{"formula": "MgPbTi2O6", "sg": "#25", "xc": "HSE", "theoretical direct band gap [eV]": 4.497}